First-principles data

## In5GaAl2O12 [P1], +3% biaxial strain in the (100) plane, other dimensions held
DFT (r2SCAN) results
static relative permittivity: 13.9